AgInSeSO₈ in Cm was studied in GAM, where its ΔH_mix relative to AgInSe₂O₈ (C2/m) and AgInS₂O₈ (C2/m) equals 4.752 meV/atom.